B3LYP-D4/C-PCM with no outer waters predicts that the [TaF7]²⁻ anion in water (capped trigonal prismatic, singlet) has a length of the shortest Ta–F bond of 1.975 angstrom and a largest tantalum–fluorine bond distance of 2.005 angstrom.